| Compound | Symmetry | System | Method | Substitutional energy [eV] |
|---|---|---|---|---|
| Ni3 Pt1 Si5 | P3m1 | palladium on the nickel site (Pd(Ni)) (next to 1 Pt and 7 Si), 1 out of 12 | DFT (PBEsol) | 0.40 |